Simulation summary

compound & space group & theory & colour CIELAB (L*) & colour CIELAB (a*) & colour CIELAB (b*) & colour CIELAB (C*) \\
\hline
orthorhombic Ga4Ni2HfSc & Amm2 & r2SCAN meta-GGA & 76 & 3 & 4 & 5 \\
orthorhombic PbSr2Ge2 & Cmmm & r2SCAN meta-GGA & 69 & -1 & -3 & 3 \\